[r2SCAN+rVV10] antipolar orthorhombic (Pbca) ZrO2 with Ge on 12.5% of the cation sites, with the dopants filling adjacent cation planes in turn, normal to the polar phase's a axis, stress-free, Zr28Ge4O64 cell: cell volume normalised by the number of cation sites = 33.22 Å³
[B2GP-PLYP-D3(BJ)//ωB97X-D3(BJ)] gas-phase dissociative electron attachment e⁻ + GeH2Et2 → GeHEt2⁻ + H (remark: not checked against measurements): 0 K thermochemical limit for the reaction = 2.27 eV
[PBEsol] C (space group Fd3̄m, No. 227), barium at a substitutional site, zero net charge (remark: from a small supercell, whose images affect the defect strongly): nearest-neighbor Ba–C distance = 1.94 Å, Ba–C stretching force constant for the nearest C atom = 20.0 eV/Å², d(Ba–C) for the 2nd–4th nearest C atoms = 2.07 Å, radial force constant kr between Ba and each of the 2nd to 4th closest neighbouring C atoms = 18.5 eV/Å²
[RPBE on r2SCAN+rVV10 geometries] one In atom on free-standing monolayer 1H-MoS2 with two S vacancies, one in each face and as close as they can be (remark: not checked against measurements): barrier to cross the sheet from its landing position = 4.92 eV
[r2SCAN ΔSCF on r2SCAN+rVV10 geometries] bare C54-phase TiSi₂(001), C atom (bonded to 3 H and Al, and to Ti of the surface) of intact adsorbed AlMe2Cl, surface coverage 0.64 nm⁻² (remark: its lab check passed, but had no case like this; the thin slab distorts; the surface is metastable, as it has a lower form; at best metastable, as a reacted form is lower): C 1s core-level binding energy (CLBE, Fermi-level reference, aligned to one measured peak) = 284.15 eV
[HSE06 ΔSCF on r2SCAN+rVV10 geometries] hydroxylated (1̄11) surface of monoclinic HfO₂ with 2.3 terminal and 2.3 bridging OH groups per nm², Hf atom (bonded to 4 N, and to 2 O of the surface) of intact adsorbed Hf(NMe2)4, surface coverage 0.76 nm⁻² (remark: its lab check passed, but had no case like this; at best metastable, as a reacted form is lower; less sure for a transition metal in a compound): ΔEB(Hf 4f7/2) relative to the substrate line = -0.36 eV
[ωB97M-V//PBE0-D3(BJ)] gas-phase reaction SiMe3(hfac) → SiMe3 + hfac, hfac: hexafluoroacetylacetonato (remark: not checked against measurements): DH_298 (bond dissociation enthalpy) = 455.8 kJ mol⁻¹, Gibbs free energy of reaction at 298 K and 1 bar = 397 kJ mol⁻¹, Gibbs free energy of reaction at 500 K and 1 bar = 355 kJ mol⁻¹, Gibbs free energy of reaction at 700 K and 1 bar = 313 kJ mol⁻¹
[RPBE//rev-vdW-DF2] reaction 1.321 MoSi2(s) + MoCl5(g) → 0.4643 Mo5Si3(s) + 5/4 SiCl4(g) (remark: this method missed its lab check, putting depositions too far uphill): electronic reaction energy ΔEr = -2.53 eV, reaction free energy at 200 °C with each gas at 1 bar = -2.60 eV, reaction free energy at 300 °C with each gas at 1 bar = -2.62 eV, reaction free energy at 400 °C with each gas at 1 bar = -2.63 eV
[scalar-relativistic LDA] chromium–thallium neutral-atom pair in isolation, lowest-energy electronic solution found, vs. two non-interacting atoms (remark: not checked against measurements): V(r = 0.3 Å) = 10708.8 eV, V(r = 0.35 Å) = 7115.9 eV, V(r = 0.4 Å) = 4847.4 eV, V(r = 0.45 Å) = 3418.2 eV, V(r = 0.5 Å) = 2480.1 eV, V(r = 0.6 Å) = 1359.2 eV
[PBEsol] GaN, nitrogen vacancy defect paired with an arsenic substitutional on nitrogen, most stable configuration on the diffusion path (remark: a rival form or path lies close; not checked against measurements): relaxation volume for q = +1, EF at the VBM = 15.3 Å³, charge-state +1 relaxation volume, Fermi level pinned to the conduction band edge = 20.9 Å³
[PBEsol] Co (space group P6₃/mmc, No. 194), random substitution of cobalt by phosphorus, 6.2 for every 100 sites of the host lattice, starting from ferromagnetic order: crystal density = 9.27 g/cm3, relative volume difference from the pristine crystal with the same number of sites (uncertain by 0.5 percentage points or more) = -0.5 %
[LAK with a full core hole on r2SCAN geometries] amorphous InGaZnO4, O atom (neighbours Ga at 1.85 Å (which has 4 O), Ga at 1.89 Å (4 O), Zn at 1.93 Å (4 O)), defect-free, quenched sample 5, 1 eV broadening, energy scale calibrated to ZnO's measured peak (remark: such values missed their lab check; a learned potential made the glass): O K-edge absorption onset at a cross section of 0.25 Mb = 532.63 eV, absorption-weighted mean photon energy ⟨E⟩ at the O K edge from 528 to 548 eV = 538.29 eV, X-ray energy at which the O K-edge absorption has its only peak = 535.4 eV
[r²SCAN] fcc Rh(111) / 1 atomic plane of rock-salt TiN(001) / fcc Rh(111) junction, bottom/middle/top, surface cell ratio 16:11:16, ε_max = 1.6%, in-plane rotation of close-packed rows between adjacent crystals 4° (lower interface), 4° (upper interface), twin-related leads (remark: an idealized interface): interlayer spacing between the TiN and the upper Rh = 2.27 Å, min. N-Rh interatomic distance, TiN/Rh (top interface) = 2.20 Å, min. Ti-Rh interatomic distance, TiN/Rh (top interface) = 2.46 Å
[transition-state theory on rev-vdW-DF2//r2SCAN+rVV10] Si(111), with one H on each top Si atom, etch step (*Si)GeH2(OH) + HF(g) → *SiH + GeH2F(OH)(g) (HF breaking the last Ge-Si back bond), 1.15 nm² cell (remark: r2SCAN+rVV10 missed its lab check on barriers): log10 of the reaction rate per free site (s⁻¹) from the gas at 1 Torr and 25 °C = -19.1, log10 of the reaction rate per free site (s⁻¹) from the gas at 1 Torr and 250 °C = -9.8, log10 of the reaction rate per free site (s⁻¹) from the gas at 1 Torr and 600 °C = -4.7, log10 of the surface reaction rate constant in s⁻¹ at 25 °C, from the adsorbed state = -17.2, log10 of the surface reaction rate constant in s⁻¹ at 250 °C, from the adsorbed state = -4.4, log10 of the surface reaction rate constant in s⁻¹ at 600 °C, from the adsorbed state = 2.4
[r2SCAN+rVV10//rev-vdW-DF2] SiH₂F/Mo(110) adsorption system (remark: the same calculation in rev-vdW-DF2 missed its lab check): formation energy referenced to gas-phase HF, SiH₄ and H₂ = -3.57 eV
[RPBE//rev-vdW-DF2] reaction Pt(CH3)2(cod)* → Pt(cyclo[CH2CH2CHCHCH2CHCHCH])(CH3)2* + H* on Si-terminated PtSi(011) (axes b < a < c), cod: 1,5-cyclooctadiene (remark: this method puts whole depositions too far uphill): ΔE_rxn (species adsorbed separately) = -0.57 eV
[transition-state theory on rev-vdW-DF2//r2SCAN+rVV10] bare (110) face of tungsten, reaction Hf(NEtMe)4 → C12H31HfN4* + H* (by C-H scission; Hf(NEtMe)4 = tetrakis(ethylmethylamido)hafnium) at a full inhibitor layer of aniline (bound by aniline → C6H6N* + ½ H2; 2.0 per nm²), less one molecule per cell,, at a gas pressure of 10 Pa, in a 1.48 nm² simulation cell (remark: not checked against measurements; an unconfirmed saddle; with estimated vibrations): Arrhenius activation energy Ea with the adsorbed state as initial state, T = 250 °C = 0.29 eV, base-10 logarithm of the unimolecular rate constant from the adsorbed state in s⁻¹ at 250 °C = 10.3, log10 of the back-reaction rate constant in s⁻¹ at 250 °C = 4.0, log10 of the reactive sticking probability at 250 °C = 0.0
[HSE06 on r2SCAN geometries] indium zinc oxide (amorphous, 2 In per 1 Zn), O atom (bonded to 1 In and 3 Zn; 2.84 Å from the defect) at an O vacancy holding two H (charge +2; as one H on metal and a hydroxyl; the missing O was bonded to 2 In and 2 Zn; nearest metals In at 2.0 Å, Zn at 2.1 Å, In at 2.7 Å, Zn at 3.3 Å and Zn at 3.4 Å) (remark: such values missed their lab check; a learned potential made the glass): electric quadrupole coupling constant C_Q of the O-17 nucleus = -2.46 MHz
[a collision-limit estimate on PBE0-D3(BJ)] gas-phase reaction SnCl2(NH2)2 → SnCl2(NH2) + NH2 (remark: not checked against measurements): upper bound on log10(k∞/s⁻¹) at 200 °C = -13.1, upper bound on log10(k∞/s⁻¹) at 300 °C = -7.7, upper bound on log10(k∞/s⁻¹) at 400 °C = -3.8
[LAK on r2SCAN+rVV10 geometries] 2H-WSe2 (P63/mmc) with As on 1.56% of the Se sites (5.0×10²⁰ cm⁻³), bulk layered crystal, periodic array of neutral dopants, at the undoped r2SCAN+rVV10 lattice, no spin-orbit coupling (remark: not checked against measurements): host-core-aligned shift of the valence band maximum (VBM) with doping = 0.063 eV, Bloch spectral weight of the VB edge = 97 %, VBM weight on As = 1.9 %, EC(doped) − EC(undoped) with the host cores aligned = 0.023 eV, Bloch character retained by the conduction band edge = 99 %, As character at the bottom of the conduction band = 0.2 %
[r²SCAN] interstitial H near the interfaces of HfO₂ over SiO₂ on Si(110), 1.7 Å into the amorphous SiO2 from interface 4, the lower (110) face of Si against SiO2, bonded to 1 O at charge +1, bonded to 2 Hf at charge -1, Fermi level at the VBM of Si, against H2 molecules (remark: one site in one model; its depth differs with its charge; not checked against measurements): defect formation energy in charge state -1 = 1.83 eV
[PBE0-D3(BJ)/SMD//B3LYP-D4] the aqueous cleavage of the Si-N bond of Si(NH2)3-N(SiH3)2 (a cluster model of silicon nitride) by water, 3 further explicit waters, in pure water, associative path (remark: this method missed its lab check; the change with temperature is unreliable; probably overstates the barrier, as another protonated group would leave first; ωB97M-V's Si-N barriers are far below those from measured etch rates): decadic logarithm of the Eyring–Polanyi rate per bond in s⁻¹ at 80 °C in neat water = -1.0, decadic logarithm of the Eyring–Polanyi rate per bond in s⁻¹ at 160 °C in neat water = 0.8
[LC-ωPBE-D3(BJ)/SMD//B3LYP-D4] H₂SO₄-induced splitting of SiF₃-OSiH₃ (SiO₂ model cluster) at its Si–O bond under aqueous conditions, 3 additional explicit water molecules, 1 M preassociated etchant, associative pathway (remark: this method missed its lab check): complexation free energy at 25 °C (reactant complex minus separated reactants) = 33.8 kJ mol⁻¹, free energy of intermediate 1 (adduct) at 25 °C with respect to the separated reactants = 42.2 kJ mol⁻¹, Gibbs free energy of the second intermediate (adduct) relative to the separated reactants at 25 °C = 61.8 kJ mol⁻¹, free energy of the third transition state (Si-O bond breaking) with respect to the isolated reactants at 25 °C = 69.8 kJ mol⁻¹, ΔG of the product complex vs. separated reactants (25 °C) = 56.0 kJ mol⁻¹
[r2SCAN+rVV10] amorphous sp²-bonded BN, reaction B-N + NH3 → B-NH2 + H-N of one molecule with one B-N bond, at one 1.48 Å bond picked for a low transition state, with the attacked B bonded to 3 N, and the leaving N to 3 B at angles of 102° and 143° to the bond, before the molecule comes (remark: the glass is a bond-switching model): Bader effective charge of the B being attacked = 2.28 e, net Bader charge on the departing N = -2.26 e
[HSE06 (partly with r2SCAN force constants) + T-matrix and Boltzmann transport] 4H-SiC (space group P6₃mc, No. 186), lithium substitutional on silicon, 4H polytype, quasicubic silicon site, -3 charge state, defect density 1 × 10²⁰ cm⁻³, without phonon-electron scattering (remark: the same calculation in r2SCAN missed its lab check on dopants that give free carriers; the defect's scattering is probably a little low): defect contribution to the mean phonon scattering rate at 2 THz = 0.18 ns⁻¹, defect contribution to the mean phonon scattering rate at 3 THz = 0.89 ns⁻¹, defect contribution to the mean phonon scattering rate at 4 THz = 2.7 ns⁻¹, defect contribution to the mean phonon scattering rate at 6 THz = 14 ns⁻¹, defect contribution to the mean phonon scattering rate at 8 THz = 62 ns⁻¹, defect contribution to the mean phonon scattering rate at 12 THz = 69 ns⁻¹
[rev-vdW-DF2//PBE0-D3(BJ)] gas-phase reaction MoOF → MoO + F: ΔH_rxn at 298 K = 619.4 kJ mol⁻¹
[r2SCAN+rVV10 on rescaled rev-vdW-DF2 geometries] Ir in place of one Sc atom 2.6 Å below the Al/Sc-terminated Al3Sc(111) surface (remark: the same calculation in rev-vdW-DF2 missed its lab check on pure metals): E_sub (Ir replacing Sc, solid Ir and Sc as references) = 0.76 eV, segregation energy E_seg with respect to the same type of site at a depth of 4.9 Å (negative if this site is favoured) = -0.72 eV
[LAK on r2SCAN geometries] indium zinc oxide (amorphous, 1 In per 1 Zn), O atom (bonded to 2 In and 2 Zn; 3.15 Å from the defect) at an O vacancy (charge +2; the missing O was bonded to 3 In and 1 Zn; nearest metals Zn at 2.1 Å, In at 2.4 Å, In at 2.6 Å, In at 2.7 Å and Zn at 2.8 Å) (remark: such values missed their lab check; a learned potential made the glass): electric quadrupole coupling constant C_Q of the O-17 nucleus = -1.77 MHz
[LAK on r2SCAN geometries] amorphous In-Ga-Zn-O (In:Ga:Zn = 4:1:1), 12 Zn atoms, non-defective cell, melt-quench realization 1 (remark: such values missed their lab check; a learned potential made the glass): average magnitude of the ⁶⁷Zn quadrupole coupling constant C_Q over all Zn atoms = 22.7 MHz, site-averaged magnitude of the ⁶⁷Zn NMR quadrupolar coupling C_Q (9 sites with 4 O in the first coordination shell) = 23.1 MHz
[optB88-vdW//r2SCAN+rVV10] amorphous SiO2 with 4.1 OH per nm², reaction O-H* + Mo(PhEt)2 → O-Mo(PhEt)(PhEt·H)* (Mo(PhEt)2 = bis(ethylbenzene)molybdenum) at a full inhibitor layer of butylphosphonic acid (bound by BuPO3H2 + OH* → PC4H10O3* + H2O; 3.4 per nm²), less one molecule per cell,, 1.45 nm² cell (remark: not checked against measurements; a spectator ligand has slipped on or left its metal; an unconfirmed saddle; one patch of a glass that a learned potential made; the slab has a lower form): transition-state energy relative to the separated reactants = 1.55 eV, activation barrier relative to the adsorbed state = 2.75 eV, ΔE‡ shift of the TS level by the inhibitor (inhibited − uninhibited, best site on each) = 2.05 eV
[PBEsol] CdTe (space group F4̄3m, No. 216), [100] tensile deformation with full transverse and shear relaxation (remark: past the first instability in r2SCAN): true tensile stress at 32.5% strain = 11.1 GPa, true tensile stress at 35% strain = 11.7 GPa, true tensile stress at 37.5% strain = 12.0 GPa, true tensile stress at 40% strain = 11.9 GPa, true tensile stress at 42.5% strain = 11.3 GPa
[LDA] a parallel bilayer of GaS on H-MoTe2 sliding from AbA BccB to AbA CaaC stacking, sites lettered from the bottom, anions in capitals, strained to a common lattice (remark: not checked against measurements): lattice parameter a = 3.498 Å, change in the electrostatic potential rise from the vacuum below to the vacuum above = 80.4 mV, switchable 2D polarization (half the absolute change in out-of-plane dipole moment per unit area) = 0.356 pC/m, sliding barrier (out of AbA BccB stacking) = 25.71 meV per unit cell, sliding barrier per area (out of AbA BccB stacking) = 2.426 meV/Å², sliding barrier (out of AbA CaaC stacking) = 9.16 meV per unit cell